{"compound": "K2 Pd3 Se4", "space_group": "Fddd", "system": "neutral selenium-site vacancy (V_{Se})", "method": "r2SCAN+rVV10", "change of the net moment by a vacancy [μB]": 0.00}
{"compound": "Cd1 Cs1 La1 Te3", "space_group": "Cmcm", "system": "neutral tellurium-site vacancy (V_{Te})", "method": "r2SCAN+rVV10", "change of the net moment by a vacancy [μB]": 0.00}